- TlGaSSe, neutral Se vacancy in a sheet, 36-atom cell: HSE06@PBE (remark: doubtful) valence band maximum below the vacuum level 6.2 eV
- In$_3$P$_2$As (space group Imm2), (1 0 0) facet, film 6.3 angstroms in thickness: PET-OMat-S (machine-learned potential) surface energy per unit area 0.6 J/m2
- GeS, P substituting for S in a sheet, 1 in 16: PBEsol length of lattice vector a 3.719 angstrom, unit-cell edge length b 3.960 angstrom, vertical distance between the top and bottom atoms 2.620 angstrom, ⟨d$_{NN}$⟩ (dopant site, 3-fold coordination) 2.500 angstrom, relative change in area per atom -1.442 %
- Hf$_2$ZrTiS$_8$ (space group P2/m): PBE+D3(BJ) length of lattice vector a 6.162 angstrom, unit-cell edge length b 3.558 angstrom, c lattice constant 11.37 angstrom, volumetric mass density 5.013 g/cm3, avg. NN distance r$_{NN}$ 2.498 angstrom, lattice angle β of the conventional cell 90.06 deg
- Ga$_3$AlIn$_2$N$_6$ (space group P31m), (10$\bar{1}$0) facet, film 4.9 angstroms in thickness: r²SCAN calculated E$_g$ 1.1 eV
- Ti$_3$MoAl$_8$ (space group Imm2), neutral point defect B$_\text{i}$, 24-atom cell, chemical potentials of the pure elements: MACE-MPA-0 (machine-learned potential) E$_f$ 0.2 eV
- MgZnO$_2$ (space group C2), point defect In$_\text{Zn}$ (site 3 of 3), on 1 of 9 sublattice sites: PET-OMAD-S (machine-learned potential) substitution energy 1.0 eV
- LaY (space group P$\bar{6}$m2), (11$\bar{2}$0) facet, film 5.3 angstroms in thickness: LDA surface energy per unit area 1.1 J/m2
- VS$_2$ (space group P$\bar{3}$m1), ultrathin sheet, 1-layer-thick film: LDA (remark: doubtful: it includes the strain energy of another functional's geometry) formation energy from the elements -1.0 eV/atom
- GaAlSb$_2$ (space group R3m), point defect Si$_\text{Ga}$, on 1 of 7 sublattice sites: LDA calculated largest spacing between adjacent energy levels near the Fermi level 0.205 eV, calculated HOMO-LUMO energy gap ΔE$_{HL}$ 0.000 eV
- Cs$_3$KSe$_6$ (space group Cm): LDA average electron effective mass 0.48 mₑ
- 4H-Cu (space group P63/mmc), (0001) surface, 14.5 Å film: RPBE workfunction 4.7 eV; vs experiment: Cu (Fm-3m): work function 4.5 eV (approximate value)
- TaNbC$_2$ (space group P$\bar{6}$m2), (11$\bar{2}$0) facet, film 9.1 angstroms in thickness: SevenNet-l3i5 (machine-learned potential) surface energy per unit area 2.2 J/m2
- BiSi$_{15}$ (space group P1), intermediate pair configuration: SCAN calculated HOMO-LUMO energy gap ΔE$_{HL}$ 0.021 eV
- Sr$_5$Si$_2$Se (space group P4/mmm), point defect La$_\text{Sr}$ (4-fold site), x_La = 20%: PBE N(E) within ~0.4 eV of E$_F$ 0.724 states/eV per atom
- LiFeAs (space group P4/nmm), (1 0 0) facet, film 3.8 angstroms in thickness: MACE-MPA-0 (machine-learned potential) surface energy per unit area 1.1 J/m2
- Nb$_2$Mo$_2$Ge$_3$Si$_5$ (space group Amm2): r²SCAN length of lattice vector a 9.273 angstrom, unit-cell edge length b 4.645 angstrom, c lattice constant 8.136 angstrom
- HfTi$_2$N$_3$ (space group P2/m), neutral point defect V$_\text{Ti}$ (site 1 of 3), calculated in a cell of 24 atoms: PBEsol N(E) within ~0.4 eV of E$_F$ 0.342 states/eV per atom
- Y$_2$ScInN$_4$ (space group I$\bar{4}$m2), (1 0 0) facet, film 7.2 angstroms in thickness: PBE surface energy per unit area 0.9 J/m2
- Sn$_2$S$_3$Se (space group Cm), ultrathin sheet, 1-layer-thick film: r2SCAN+D3(BJ) directional harmonic mean hole mass ⟨1/m$_h$*⟩⁻¹ 0.473 mₑ
- Hf2Zr2S5Se3 (space group Cm), sheet, 2 layers: LDA directional harmonic mean hole mass ⟨1/m$_h$*⟩⁻¹ 0.173 mₑ
- tetragonal WSi$_2$, (1 1 0) facet, film 6.8 angstroms in thickness: PBEsol surface energy per unit area 2.5 J/m2
- BiSb$_3$Se$_3$Te$_3$ (space group Cm): PET-OMat-S+D3(BJ) (machine-learned potential) formation energy from the elements -0.2 eV/atom
- Cd$_3$Hg$_3$Be$_5$ZnS$_{12}$ (space group P31m): PET-OMat-S+D3(BJ) (machine-learned potential) mean atomic volume 20 Å^3/atom
- SiGe (space group P$\bar{6}$m2), (0001) facet, H-terminated 19.4 Å slab: PET-MAD-S 1.6 (machine-learned potential) γ (relative to bulk and molecular H$_2$) 0.345 J/m2
- LuScNi$_2$Sb$_2$ (space group R3m), (11$\bar{2}$0) facet, film 8.6 angstroms in thickness: PBEsol valence band maximum below the vacuum level 3.8 eV
- NiAl$_3$ (space group R$\bar{3}$m), (11$\bar{2}$0) facet, film 7.2 angstroms in thickness: PBEsol N(E) within ~0.2 eV of E$_F$ 0.484 states/eV per atom
- AgCuAl2 (space group R3m), (11-20) surface, 8.6 Å film: PBE surface energy per unit area 1.0 J/m2
- TiIrO$_4$ (space group I$\bar{4}$m2), (1 0 0) facet, film 3.9 angstroms in thickness: PBE workfunction 6.2 eV
- Co$_2$NiSi$_6$ (space group P$\bar{3}$m1), (10$\bar{1}$0) facet, film 9.8 angstroms in thickness: PBE N(E) within ~0.2 eV of E$_F$ 0.378 states/eV per atom
- BiSbAs2SeTe5 (space group Cm): PET-MAD-S 1.6+D3(BJ) (machine-learned potential) ω$_{max}$(Γ) of the simulation cell 197.0 cm-1, enthalpy of mixing ΔH$_{mix}$ from the Cm end members BiSb$_3$SeTe$_5$ and BiAs$_3$SeTe$_5$ 18.05 meV/atom
- SiGe11 (space group P3m1), In substituting for Si, 1 in 4: PBE (remark: doubtful: the moment doesn't fit the electron count, so bands are partly filled on this k-mesh) net spin magnetization integrated over the cell 0.553 μ_B, largest local magnetic moment (spin contribution) 0.029 μ_B